Simulation summary

r2SCAN meta-GGA run on HfW2TiO8 (P2/m, #10) finished: d_min(W–first shell) = 1.914 Å, longest W bond length in the first coordination shell = 2.047 Å
r2SCAN meta-GGA run on TiTaWSi6 (P2) finished: d_min(W–first shell) = 2.562 Å, longest W bond length in the first coordination shell = 2.761 Å